Calculated properties

interstitial N at the θ-CuAl₂ (101)[010] symmetric tilt grain boundary (1.08 solute atoms per nm²) was studied in RPBE (remark: not checked against measurements; a lower structure of the clean boundary exists), where its segregation energy from the same sort of site in bulk CuAl₂ (negative if bound) at the most stable site equals -0.47 eV.
Within PBEsol, HfO₂ in the tetragonal P42/nmc structure with Al replacing 6.25% of the cations, charge-balanced by vacancies on 1.56% of the O sites (clamped to the polar phase's (111) plane at -2% biaxial strain, in its own lowest orientation, one quasi-random Hf30Al2O63 cell) (remark: not checked against measurements; the tetragonal cell is distorted, and is tetragonal only on average) is found to have a calculated electronic band gap (counting any defect levels) of 4.15 eV.
D022 Al3Ti(112) with 8.2 O atoms per nm², deposited at random and annealed (mean of 2 samples, 110 Å² surface cell) was studied in PBEsol + Boltzmann transport (remark: the same calculation in r2SCAN missed its lab check on pure metals), where its 1 - p (0 for a specular surface) equals 0.963, its ⟨Δρ·d⟩ per surface, average over current directions, thick film equals 24.28 μΩ cm nm, its Δρ·d per surface, thick-film limit, I ∥ [111̄] equals 29.77 μΩ cm nm and its Δρ·d per surface, thick-film limit, I ∥ [11̄0] equals 18.77 μΩ cm nm.
Within PBE0-D3(BJ) on r2SCAN+rVV10 geometries, the reaction Si-N + CH3OH → Si-OCH3 + H-N of one molecule with one Si-N bond in amorphous hydrogenated silicon carbonitride (a-SiCN:H) containing 39 at.% hydrogen (Si₃₆N₂₂C₂₈H₅₄ model) (at one 1.77 Å bond picked as typical, with the attacked Si bonded to 1 N and 3 C, and the leaving N to 3 Si at angles of 113° and 119° to the bond) (remark: barely checked against measurements; the glass is a bond-switching model; probably about 0.2 eV too low, to judge by coupled cluster on molecules) is found to have a transition state energy E_TS (referenced to the free gas and pristine glass) of 1.72 eV and an activation energy relative to the molecule's lowest-energy state next to the bond of 2.12 eV.
The reaction [C5H7O2]* + Ru(tmm)(CO)3 → [C5H7O2]Ru(tmm)(CO)2* + CO (Ru(tmm)(CO)3 = tricarbonyl(trimethylenemethane)ruthenium) at a full inhibitor layer of acetylacetone (enol) (bound by Hacac → C5H7O2* + ½ H2; 2.4 per nm²) on bare Pt(111) (1.67 nm² cell) was studied in optB88-vdW//r2SCAN+rVV10 (remark: not checked against measurements), where its reaction energy with the products still adsorbed, referenced to the separated reactants equals 0.57 eV and its net reaction energy with reactants and products at infinite separation equals 0.81 eV.
O3 adsorbed on hydroxylated bixbyite Y2O3(111), with 3.1 bridging OH per nm² (coverage 0.52 per nm², intact) was studied in r2SCAN+rVV10 (remark: not checked against measurements; the gap nearly closes, so it's sensitive to the cell and method), where its adsorption energy E_ads (negative = exothermic) equals -1.52 eV.
Within r²SCAN, β-MgPd3 in Pm-3m (remark: not checked against measurements) is found to have a Mg-s fraction of the projected DOS at the Fermi energy of 5 %, a Mg p-orbital share of the PDOS at E_F of 1 %, a Pd-s fraction of the projected DOS at the Fermi energy of 6 %, a Pd p-orbital share of the PDOS at E_F of 3 % and a percentage Pd d character of the projected density of states at the Fermi level of 86 %.
Within TASK, C on Si's site near the interface of SiO2 on 4H-SiC(1-100) (1.1 Å into the 4H-SiC from interface 1, at a site bonded to 3 C + 1 O) (remark: one site in one model; one charge is only metastable; includes a wider rearrangement of the stack; its rebonding leaves an atom further out short of a bond; the same calculation in HSE06 missed its lab check) is found to have a thermodynamic charge-state transition energy (+2/+1) measured from the valence band top of 4H-SiC of -0.65 eV and a thermodynamic charge-state transition energy (+2/0) measured from the valence band top of 4H-SiC of -0.51 eV.
Within r²SCAN, a free-standing 4.02 nm thick (100) film of TiN in Fm-3m (19 atomic layers, 300 K, current along [011]) (remark: not checked against measurements) is found to have a G_ball/W of 62.9 G₀/nm, a ballistic electrical conductance divided by cross-section area of 1.21 ×10¹⁵ S/m², a conductance per unit cross section relative to bulk in the ballistic limit of 0.964 and a conductivity relative to bulk at the same constant relaxation time of 0.920.
the gas-phase reaction [InCl3]2 → 2 InCl3 was studied in a collision-limit estimate on CCSD(T)//PBE0-D3(BJ) (remark: not checked against measurements), where its maximum possible log10 k∞ at 200 °C, k∞ in s⁻¹ equals 4.5, its maximum possible log10 k∞ at 300 °C, k∞ in s⁻¹ equals 7.0 and its maximum possible log10 k∞ at 400 °C, k∞ in s⁻¹ equals 8.7.
Within B3LYP-D4/C-PCM, the first transition state in the aqueous cleavage of the Si-Si bond of SiH(OH)2-SiH3 (a cluster model of silicon) by OH⁻ (3 further explicit waters, etchant at 1 mol/L, associative path; at this point: Si-O forms and H transfer) is found to have an interatomic distance r(Si-Si) for the bond to the departing group of 2.340 Å, an imaginary frequency (absolute value) of 138 1/cm, a forming Si–O bond distance of 2.435 Å and a ∠(forming bond, bond to LG) of 76 deg.
Within r²SCAN, 4H-SiC (P63mc) with a substitutional B concentration of 1.0×10²¹/cm³ (2.08% of Si lattice sites) (periodic array of neutral dopants, site beside 4 C (hexagonal), at the undoped r2SCAN lattice, site symmetry 3m) (remark: not checked against measurements; another form is close in energy, and other methods may prefer it) is found to have a spin-orbit correction to the Fermi level's depth below the valence band maximum of the undoped host with rigid bands at the same hole density of 0.004 eV.
An O atom (bonded to 3 Ru of the surface) of the adsorbed product of the step MoO2Cl2 → MoOCl2* + O* on Ru(0001) (clean surface) (coverage 0.99 per nm²) was studied in RPBE ΔSCF on r2SCAN+rVV10 geometries (remark: its lab check passed, but had no case like this; the product may have lower forms), where its O 1s XPS peak position on a Fermi-referenced binding-energy scale calibrated with one measured line equals 530.46 eV.
Within HSE06 ΔSCF on r2SCAN+rVV10 geometries, a surface Ga atom (bonded to 5 O; 4.4 Å below the adsorbate-free surface's top heavy atom) beside intact adsorbed Si2Cl6 on amorphous InGaZnO₄ surface with OH at an areal density of 6.9 nm⁻² (coverage 0.86 per nm²) (remark: its lab check passed, but had no case like this; one small patch, and a learned potential made the glass; the surface is metastable, as it has a lower form; at best metastable, as a reacted form is lower; a bond of the surface opens) is found to have a Ga 2p3/2 binding energy shift relative to the substrate peak of -0.03 eV.
Within r²SCAN, InP (F-43m) with Cd on 6.25% of the In sites (1.2×10²¹ cm⁻³) (periodic array of neutral dopants, at the undoped r2SCAN+rVV10 lattice, no spin-orbit coupling) (remark: not checked against measurements) is found to have a free-hole density normalized to the dopant density (p/N_dop) of 1.
Within transition-state theory on r2SCAN+rVV10, the reaction O-H* + MoOCl4 → O-MoOCl3* + HCl at a full inhibitor layer of acetylacetone (enol) (bound by Hacac + OH* → C5H7O2* + H2O; 3.6 per nm²) on amorphous Al2O3 with 7.2 OH per nm² (1.11 nm² cell, gas at 10 Pa) (remark: not checked against measurements; from a constrained structure, not a true saddle; one patch of a glass that a learned potential made; the adsorbed precursor is ionized, so this holds only at about one per cell; the slab has a lower form; with estimated vibrations) is found to have an activation energy for reaction out of the adsorbed state from the Arrhenius equation at 400 °C of 2.02 eV, a log10 A (s⁻¹), reaction from the adsorbed state, 400 °C of 12.3 and a log10 of the first-order rate constant for reaction of the adsorbed species, in s⁻¹, at 400 °C of -2.8.